{"formula": "gaseous Hf(OMe)", "case": "name: methoxohafnium", "xc": "ωB97M-V//ωB97X-D3(BJ)", "remark": "not checked against measurements", "adiabatic IE [eV]": 6.11}
{"formula": "interstitial C at the asymmetric 22° grain boundary (10 -9 -1 7)/(5 -11 6 7) in hcp Ru", "case": "site ranked 20 of 101 from the most stable by a learned potential, 0.84 solute atoms per nm²", "xc": "RPBE", "remark": "not checked against measurements", "energy of segregation from the most favorable bulk Ru site (negative for exothermic segregation) [eV]": -1.16}
{"formula": "diamond-cubic germanium", "case": "V_Ge, at the measured lattice, charge -3, spin 1/2, about C1 symmetry, nucleus: Ge with 4 Ge at 2.46 to 2.53 Å, 2.53 Å from the atom with the most spin", "xc": "DD-PBE0 on HSE06 geometries", "remark": "probably depends on the cell's size; sensitive to the k-mesh; rough, as it's sensitive to the k-mesh; the isotropic part lacks core polarization", "a_iso(⁷³Ge) [MHz]": -18.3, "anisotropic ⁷³Ge hyperfine coupling constant b (A∥ = a + 2b) [MHz]": -2.67}
{"formula": "hexagonal tantalum disilicide", "sg": "#180", "case": "Ga substituting for Si at the (0001) stacking fault, fault vector 1/6[2-1-10]", "xc": "PBEsol on r2SCAN geometries", "remark": "not checked against measurements", "E_seg at the site nearest the fault plane, negative for binding [eV]": 0.036}
{"formula": "cubic rhodium aluminide", "sg": "#221", "case": "shear displacement of 1/2[1-11] across the (110) slip plane, 3% out-of-plane compression, with work against the resulting constant stress counted in the energy", "xc": "r2SCAN", "remark": "not checked against measurements", "τ_max (relaxed only along the normal) [GPa]": 16.73, "generalised stacking fault energy at complete slip, with relaxation restricted to the normal direction [mJ/m²]": 1673}
{"formula": "In-Ga-Zn oxide (amorphous, 1:2:1 metal atomic ratio)", "case": "O atom (neighbours Ga at 1.84 Å (which has 4 O), Ga at 1.86 Å (4 O), Zn at 1.89 Å (4 O); 2.48 Å from the defect) at an O vacancy (charge +2; the missing O was bonded to 3 Ga; nearest metals Ga at 2.5 Å, Ga at 2.7 Å, Ga at 3.3 Å, Zn at 3.3 Å and Zn at 3.4 Å)", "xc": "LAK ΔSCF on r2SCAN geometries", "remark": "not checked against measurements; a learned potential made the glass; includes a lasting rearrangement of the glass; without the cell's charged background, about 0.2 eV higher per unit of positive charge", "O 1s BE shift vs. mean O BE of the defect-free film [eV]": 0.74}
{"formula": "the bcc Mo(110) / CsCl-type RuSi(110) junction", "case": "listed from the bottom up, matched at 11:6 surface cells, strained by up to 1.8%, each crystal's close-packed rows turned from the last one's by 9°", "xc": "r2SCAN", "remark": "an idealized interface", "Bader charge per area on the lower Mo (positive = electron loss) [e/nm²]": 2.4, "Q_Bader/A of the upper RuSi [e/nm²]": -2.4}
{"formula": "4H-SiC", "sg": "P63mc", "case": "Ge on Si's site, 4H polytype, charge 0, on the Si site with 4 C at 1.89 to 1.90 Å, atom: Si with 4 C at 1.87 to 1.90 Å, 3.1 Å from the defect", "xc": "r2SCAN", "ground-state partial charge on silicon from Bader analysis [e]": 2.77, "shift in the QTAIM atomic charge of Si from its value in the defect-free crystal [e]": 0.01}
{"formula": "hydrogenated amorphous silicon carbonitride (SiCN:H) with 39% H (modelled as Si36N22C28H54)", "case": "reaction Si-C + HBr → Si-Br + H-C of one molecule with one Si-C bond, at one 1.87 Å bond picked for a low product, with the attacked Si bonded to 1 H, 1 N and 2 C, and the leaving C to 4 Si at angles of 104°, 108° and 129° to the bond", "xc": "transition-state theory on r2SCAN+rVV10", "remark": "not checked against measurements; the glass is a bond-switching model; the highest of 2 saddles; no tunnelling or back reaction", "log10 of the pre-exponential factor in s⁻¹ at 900 °C, including the zero-point contribution": 11.9}
{"formula": "the reaction Ir(CH2CCH2)(CO)3* → Ir(CO)3* + CH2CCH2* on Ir(211)", "xc": "harmonic transition-state theory on rev-vdW-DF2", "remark": "this method missed its lab check on barriers", "base-10 logarithm of the forward reaction rate constant in s⁻¹ at 200 °C": 9.0, "base-10 logarithm of the forward reaction rate constant in s⁻¹ at 300 °C": 9.7, "base-10 logarithm of the forward reaction rate constant in s⁻¹ at 400 °C": 10.2, "log10(k_rev/s⁻¹) at 300 °C, per site at unit coverages": -1.6}
{"formula": "clean (110)-oriented NiAl surface", "case": "surface Al atom (bonded to 6 Ni and 2 Al, and to N of the adsorbate; 0.2 Å above the adsorbate-free surface's top heavy atom) beside intact adsorbed N2H4, surface coverage 1.08 nm⁻²", "xc": "r2SCAN+rVV10", "smallest bonded Al–Ni distance [Å]": 2.52, "d_max(Al–Ni) [Å]": 2.66, "Al–Al bond length [Å]": 2.88, "length of the Al-N bond to the adsorbed species [Å]": 2.06}
{"formula": "the gas-phase ligand exchange MoO2F2 + SiH2Cl2 → MoH(O)2F + SiHCl2F", "xc": "transition-state theory with Eckart tunneling on r2SCAN-D4//ωB97X-D3(BJ)", "remark": "not checked against measurements", "common logarithm of the high-pressure limiting rate coefficient in cm³ molecule⁻¹ s⁻¹ at 100 °C": -24.3, "common logarithm of the high-pressure limiting rate coefficient in cm³ molecule⁻¹ s⁻¹ at 200 °C": -22.4, "common logarithm of the high-pressure limiting rate coefficient in cm³ molecule⁻¹ s⁻¹ at 300 °C": -21.1, "common logarithm of the high-pressure limiting rate coefficient in cm³ molecule⁻¹ s⁻¹ at 400 °C": -20.1}
{"formula": "MnP-type PtSi(010) with 15.0 O atoms per nm², deposited at random and annealed", "case": "mean of 2 samples, 134 Å² surface cell", "xc": "LAK + Boltzmann transport", "remark": "the same calculation in r2SCAN missed its lab check on pure metals", "diffuse scattering fraction 1 - p (0 for specular scattering)": 0.769, "(ρ_film − ρ0)·t/2 for a thick film with two identical surfaces, averaged over current directions [μΩ cm nm]": 22.02, "resistivity size-effect coefficient per surface, Δρ × t, thick-film limit, transport along [100] [μΩ cm nm]": 20.63, "resistivity size-effect coefficient per surface, Δρ × t, thick-film limit, transport along [001] [μΩ cm nm]": 23.41}
{"formula": "(41-54) twin grain boundary in WC-structure TaN", "xc": "RPBE", "remark": "not checked against measurements; a lower structure may exist", "grain boundary formation energy [J m-2]": 2.909}
{"formula": "gas-phase ion-pair formation e⁻ + WOCl4(NHMe2) → WOCl3(NHMe2)⁺ + Cl⁻ + e⁻", "xc": "B2GP-PLYP-D3(BJ)//ωB97X-D3(BJ)", "remark": "not checked against measurements", "thermochemical onset at 0 K [eV]": 6.40}
{"formula": "gaseous YS⁻", "case": "singlet, anion of: yttrium monosulfide", "xc": "ωB97X-D3(BJ)", "d(Y–S) [Å]": 2.323}